Q: What does RPA@r2SCAN give for B₂NbV (Pm)?
A: The NbB–VB mixing energy (Cmcm endmembers as reference) is 45.19 meV/atom.